Ag₃TeSe₃Br (R3m, rhombohedral), Bi substitutional on Se (BiSe), on 1 of 12 sublattice sites / DFT-r2SCAN / net spin magnetisation per cell: 1 Bohr magnetons / largest atomic spin magnetic moment: 0.343 Bohr magnetons